First-principles data

intermetallic Au3Al2(1 0 0) surface in Pnma, orthorhombic, thickness t = 6.0 Å
functional: LDA
density of electronic states g(E) within roughly 0.2 eV on either side of the Fermi level: 0.370 states/eV per atom

intermetallic Mg2PtSn(1 1 0) surface in P4/mmm, tetragonal, thickness t = 4.4 Å
functional: vdW-DF2
remark: doubtful
density of electronic states g(E) within roughly 0.2 eV on either side of the Fermi level: 0.422 states/eV per atom

yttrium gold selenide Y5AuSe4 in I4/m, tetragonal, (1 0 0)-oriented surface, thickness t = 18.1 Å
functional: HSE06
density of electronic states g(E) within roughly 0.2 eV on either side of the Fermi level: 0.356 states/eV per atom

intermetallic CoPt2(1 1 0) surface in I41/amd, tetragonal, thickness t = 8.0 Å
functional: r2SCAN
density of electronic states g(E) within roughly 0.2 eV on either side of the Fermi level: 0.876 states/eV per atom
spin polarization P close to the Fermi level: -33.36 %
largest local magnetic moment (spin contribution): 2.324 Bohr magnetons

silver aluminum telluride Ag2AlTe3 in Cc, monoclinic, (0 1 0)-oriented surface, thickness t = 13.3 Å
functional: PBEsol
density of electronic states g(E) within roughly 0.2 eV on either side of the Fermi level: 0.659 states/eV per atom

TaPt2Pd in Pmmn
functional: LDA
density of electronic states g(E) within roughly 0.2 eV on either side of the Fermi level: 0.441 states/eV per atom

uranium copper phosphide UCu2P2 in P-3m1, trigonal, (11-20)-oriented surface, thickness t = 3.8 Å
functional: rev-vdW-DF2+SOC
density of electronic states g(E) within roughly 0.2 eV on either side of the Fermi level: 1.219 states/eV per atom
largest local magnetic moment (spin contribution): 1.748 Bohr magnetons
largest orbital moment magnitude on any atom: 2.376 Bohr magnetons

Ti3Ir2CuGaAl2 in Amm2
functional: r2SCAN+SOC
density of electronic states g(E) within roughly 0.2 eV on either side of the Fermi level: 0.424 states/eV per atom

InAlBSb3(0 1 0) surface in Imm2, orthorhombic, thickness t = 6.2 Å
functional: r2SCAN+D3(BJ)
density of electronic states g(E) within roughly 0.2 eV on either side of the Fermi level: 0.190 states/eV per atom

Ga2AsSb(0 0 1) surface in P21, monoclinic, thickness t = 10.9 Å
functional: v2-sregTM
density of electronic states g(E) within roughly 0.2 eV on either side of the Fermi level: 0.353 states/eV per atom

Sc4RuPd3 in P4/mmm, (110) surface, 4.5 Å film
functional: HISS
remark: doubtful
density of electronic states g(E) within roughly 0.2 eV on either side of the Fermi level: 0.613 states/eV per atom

orthorhombic PtSi in Pnma, (110) surface, 9.1 Å film
functional: r2SCAN
density of electronic states g(E) within roughly 0.2 eV on either side of the Fermi level: 0.302 states/eV per atom

MgPd2Sb in Fm-3m, (110) surface, 4.6 Å film
functional: LDA
density of electronic states g(E) within roughly 0.2 eV on either side of the Fermi level: 0.432 states/eV per atom

IrCu3Al6 in P3m1, (11-20) surface, 4.1 Å film
functional: r2SCAN
density of electronic states g(E) within roughly 0.2 eV on either side of the Fermi level: 0.463 states/eV per atom

intermetallic PtCu(0 0 1) surface in I41/amd, tetragonal, thickness t = 3.8 Å
functional: r2SCAN
density of electronic states g(E) within roughly 0.2 eV on either side of the Fermi level: 1.043 states/eV per atom

hafnium zirconium titanium nitride HfZrTi2N4 in R-3m, rhombohedral, (11-20)-oriented surface, thickness t = 4.7 Å
functional: r2SCAN
density of electronic states g(E) within roughly 0.2 eV on either side of the Fermi level: 0.571 states/eV per atom